Computed values

| crystal | space group | theory | remark | highest zone-center phonon [cm⁻¹] |
|---|---|---|---|---|
| Ni1 O4 Pb1 Rb2 | No. 10 | CHGNet 0.3.0 (machine-learned potential) | without LO-TO splitting | 480 |